SiO2(101) (α-cristobalite, single SiOH: 4.9 nm⁻²), C atom (in C6H18N3Sn; bonded to 3 H and N; one of 6 alike) of the adsorbed product of the step O-H* + Sn(NMe2)4 → O-Sn(NMe2)3* + HNMe2, coverage 0.61 per nm²
functional: r²SCAN on r²SCAN+rVV10 geometries
remark: the product may have lower forms
Bader charge of C (ground state): 0.33 e
Bader charge of C (with the core hole, counting its charge): -0.77 e
adsorbate's gain of Bader electrons with the core hole (which overstates the charge transfer): 0.08
range of the initial-state C 1s shifts over the like atoms (highest less lowest): 0.44 eV

Ru(0001) surface with a 1/4 ML p(2×2) oxygen adlayer in hcp hollow sites, C atom (in C4F5; bonded to F and C, and to O of the surface) of reacted hexafluorobutadiene (split into F (on Ru) and C4F5 (on O and Ru)), coverage 0.99 per nm²
functional: r²SCAN on r²SCAN+rVV10 geometries
remark: other products may be lower
Bader charge of C (ground state): 1.60 e
Bader charge of C (with the core hole, counting its charge): 0.49 e
adsorbate's gain of Bader electrons with the core hole (which overstates the charge transfer): 1.51